Simulation summary

Q: What does optPBE-vdW give for TiPt2Ni in P4/mmm (remark: without LO-TO splitting)?
A: The top optical phonon is 206 cm-1.

Task: estimate the PBEsol result for monoclinic Bi3Sr6IBr2 in C2/m, monoclinic (+4.5% (001) biaxial strain) (remark: without LO-TO splitting).
Answer: top optical phonon 123 cm-1

Task: estimate the r²SCAN result for spinel TiS2 (-1.5% (110) biaxial strain) (remark: without LO-TO splitting).
Answer: top optical phonon 390 cm-1

Task: estimate the PBEsol result for rhombohedral TlNaSe2 in R3m, rhombohedral (remark: without LO-TO splitting).
Answer: top optical phonon 164 cm-1

Task: estimate the PET-OMat-S (machine-learned potential) result for orthorhombic ordered LuP0.75Sb0.25 in Cmmm, orthorhombic (remark: without LO-TO splitting).
Answer: top optical phonon 296 cm-1

Q: What does PET-OMat-S (machine-learned potential) give for tetragonal CuCo4Lu5 in P4/mmm, tetragonal (remark: without LO-TO splitting)?
A: The top optical phonon is 172 cm-1.

Q: What does HSE06 give for tetragonal AlIn4CuS8 in P-42m, tetragonal (remark: without LO-TO splitting)?
A: The top optical phonon is 446 cm-1.

Task: estimate the PET-MAD-S 1.6 (machine-learned potential) result for monoclinic Al4Ga2N3As3 in Cm, monoclinic (under uniaxial strain of +1.6% in the [100] direction, other dimensions fixed) (remark: doubtful: this method may have relaxed the cell to another structure than the given one; without LO-TO splitting).
Answer: top optical phonon 705 cm-1